r2SCAN+rVV10 predicts that Ag₂HfCl₆ [P3̄1m] has a volume of 23.7 Å³/atom.
the study of doping limits (r2SCAN, against HSE06's band edges) gives K₃TaNb₂O₉ [Cmm2] a n-type doping limit below the conduction-band bottom of -1.31 eV.